Crystal, Symmetry, Theory, E_form [eV per atom]
Ba2HfZrN4, I-4, GGA-PBEsol, -1.34